Simulation summary

Compound, Symmetry, Method, Remark, Mixing enthalpy with respect to C2/m BaSiS3 and C2/m BaSnS3 [meV atom⁻¹]
ordered BaSn0.5Si0.5S3, "C2, no. 5", WC, doubtful: it includes the strain energy of another functional's geometry, 19.04